Computed values

crystal  symmetry  functional  result
CuHoPb  P6_3mc  r2SCAN  field gradient Vzz (Cu) -0.23 ×10²¹ V/m²; field gradient's asymmetry (Cu) 0.00; quadrupole coupling size (Cu) 1.21 MHz; highest NQR line (Cu) 0.603 MHz; field gradient Vzz (Pb) 15.1 ×10²¹ V/m²; field gradient's asymmetry (Pb) 0.00
PdRhSn2Sr  I-4m2  r2SCAN  field gradient Vzz (Sr) -2.85 ×10²¹ V/m²; field gradient's asymmetry (Sr) 0.00; quadrupole coupling size (Sr) 21.0 MHz; highest NQR line (Sr) 3.51 MHz; field gradient Vzz (Rh) -2.79 ×10²¹ V/m²; field gradient's asymmetry (Rh) 0.00
In3Sc4Si  Pmm2  r2SCAN  field gradient Vzz (Si) -1.36 ×10²¹ V/m²; field gradient's asymmetry (Si) 0.83
Al4CoSr  Pmma  r2SCAN  field gradient Vzz (Sr) -3.81 ×10²¹ V/m²; field gradient's asymmetry (Sr) 0.91; quadrupole coupling size (Sr) 28.1 MHz; highest NQR line (Sr) 4.35 MHz; field gradient Vzz (Co) 1.18 ×10²¹ V/m²; field gradient's asymmetry (Co) 0.76
As2Ni5Y  Immm  r2SCAN  field gradient Vzz (Y) 4.25 ×10²¹ V/m²; field gradient's asymmetry (Y) 0.17; field gradient Vzz (As) 4.54 ×10²¹ V/m²; field gradient's asymmetry (As) 0.32; quadrupole coupling size (As) 34.1 MHz; highest NQR line (As) 17.4 MHz
Ca3IrN3  P63/m  r2SCAN  field gradient Vzz (Ca) 5.54 ×10²¹ V/m²; field gradient's asymmetry (Ca) 0.62; quadrupole coupling size (Ca) 5.47 MHz; highest NQR line (Ca) 1.12 MHz; field gradient Vzz (N) -4.79 ×10²¹ V/m²; field gradient's asymmetry (N) 0.17
Ca8MgSr4  C2/m  r2SCAN  field gradient Vzz (Mg) 0.33 ×10²¹ V/m²; field gradient's asymmetry (Mg) 0.41; quadrupole coupling size (Mg) 1.59 MHz; highest NQR line (Mg) 0.463 MHz
Ca3RuN3  Cmcm  r2SCAN  field gradient Vzz (Ru) -6.06 ×10²¹ V/m²; field gradient's asymmetry (Ru) 0.30; quadrupole coupling size (Ru) 67.4 MHz; highest NQR line (Ru) 19.9 MHz
AsCdISr  R-3m  r2SCAN+rVV10  field gradient Vzz (As) -2.56 ×10²¹ V/m²; field gradient's asymmetry (As) 0.00; quadrupole coupling size (As) 19.3 MHz; highest NQR line (As) 9.63 MHz; field gradient Vzz (I) 3.10 ×10²¹ V/m²; field gradient's asymmetry (I) 0.00
Sc2ZrGa6  P6/mmm  r2SCAN  field gradient Vzz (Sc) -1.83 ×10²¹ V/m²; field gradient's asymmetry (Sc) 0.00; quadrupole coupling size (Sc) 9.75 MHz; highest NQR line (Sc) 2.09 MHz; field gradient Vzz (Zr) -4.94 ×10²¹ V/m²; field gradient's asymmetry (Zr) 0.00
InPd4Ti5  Pmmm  r2SCAN  field gradient Vzz (In) -8.71 ×10²¹ V/m²; field gradient's asymmetry (In) 0.11; quadrupole coupling size (In) 163 MHz; highest NQR line (In) 27.1 MHz
AgMg4Y3  P4/mmm  r2SCAN  field gradient Vzz (Ag) -4.92 ×10²¹ V/m²; field gradient's asymmetry (Ag) 0.00
BiCoLa4  C2/c  r2SCAN  field gradient Vzz (Co) 11.3 ×10²¹ V/m²; field gradient's asymmetry (Co) 0.26; quadrupole coupling size (Co) 115 MHz; highest NQR line (Co) 24.4 MHz; field gradient Vzz (Bi) -10.1 ×10²¹ V/m²; field gradient's asymmetry (Bi) 0.44
F7LaSi  P2_1/m  r2SCAN  field gradient Vzz (La) 12.7 ×10²¹ V/m²; field gradient's asymmetry (La) 0.65; quadrupole coupling size (La) 63.1 MHz; highest NQR line (La) 12.9 MHz; field gradient Vzz (Si) -0.39 ×10²¹ V/m²; field gradient's asymmetry (Si) 0.89
Ca4ScSe8Y3  R-3m  r2SCAN  field gradient Vzz (Y) 0.28 ×10²¹ V/m²; field gradient's asymmetry (Y) 0.57; field gradient Vzz (Sc) -0.31 ×10²¹ V/m²; field gradient's asymmetry (Sc) 0.00; quadrupole coupling size (Sc) 1.67 MHz; highest NQR line (Sc) 0.357 MHz
NS3Te3Y8  R-3m  r2SCAN+rVV10  field gradient Vzz (S) 1.25 ×10²¹ V/m²; field gradient's asymmetry (S) 0.82; quadrupole coupling size (S) 2.10 MHz; highest NQR line (S) 1.16 MHz
ScAg2Au8  C2/m  r2SCAN  field gradient Vzz (Sc) 0.48 ×10²¹ V/m²; field gradient's asymmetry (Sc) 0.55; quadrupole coupling size (Sc) 2.54 MHz; highest NQR line (Sc) 0.528 MHz; field gradient Vzz (Ag) -1.31 ×10²¹ V/m²; field gradient's asymmetry (Ag) 0.29
La3PdRh  P-1  r2SCAN  field gradient Vzz (Rh) -17.6 ×10²¹ V/m²; field gradient's asymmetry (Rh) 0.58; field gradient Vzz (Pd) 10.9 ×10²¹ V/m²; field gradient's asymmetry (Pd) 0.79; quadrupole coupling size (Pd) 174 MHz; highest NQR line (Pd) 47.5 MHz
BiS8Ti4  C2  r2SCAN  field gradient Vzz (Bi) -9.34 ×10²¹ V/m²; field gradient's asymmetry (Bi) 0.60; quadrupole coupling size (Bi) 95.3 MHz; highest NQR line (Bi) 15.4 MHz
GaSi2Y5  I4/mcm  r2SCAN  field gradient Vzz (Ga) 0.67 ×10²¹ V/m²; field gradient's asymmetry (Ga) 0.00; quadrupole coupling size (Ga) 2.75 MHz; highest NQR line (Ga) 1.38 MHz; field gradient Vzz (Si) 2.95 ×10²¹ V/m²; field gradient's asymmetry (Si) 0.35
Au6Ba2SbSn  C2/m  r2SCAN  field gradient Vzz (Sb) 23.1 ×10²¹ V/m²; field gradient's asymmetry (Sb) 0.60; quadrupole coupling size (Sb) 303 MHz; highest NQR line (Sb) 85.7 MHz
HfIn5Rh6  Cmmm  r2SCAN  field gradient Vzz (Hf) -1.55 ×10²¹ V/m²; field gradient's asymmetry (Hf) 0.35; quadrupole coupling size (Hf) 127 MHz; highest NQR line (Hf) 26.8 MHz
A15 Nb3Sn  Pm-3n  r2SCAN  field gradient Vzz (Nb) 5.41 ×10²¹ V/m²; field gradient's asymmetry (Nb) 0.00; quadrupole coupling size (Nb) 41.8 MHz; highest NQR line (Nb) 6.97 MHz; field gradient Vzz (Sn) 0.00 ×10²¹ V/m²
AgCu2P2Y  P-3m1  r2SCAN  field gradient Vzz (Ag) -1.00 ×10²¹ V/m²; field gradient's asymmetry (Ag) 0.00; field gradient Vzz (P) 0.83 ×10²¹ V/m²; field gradient's asymmetry (P) 0.00